DFT results

We ran PBE0-D3(BJ) on the gas-phase reaction Mg(Me-amd)2 → Mg(Me-amd) + Me-amd (Me-amd: N,N'-dimethylacetamidinato) and found that its min. d(Mg-N) to the dissociating ligand, reactant structure is 2.049 angstrom, its longest Mg–N distance to the leaving group in the reactant is 2.053 angstrom, its total Wiberg-Mayer bond order to the leaving ligand is 0.37, its Bader charge of the leaving ligand in the reactant is -0.86 e and its electronic bond dissociation energy without fragment relaxation is 443 kJ mol⁻¹.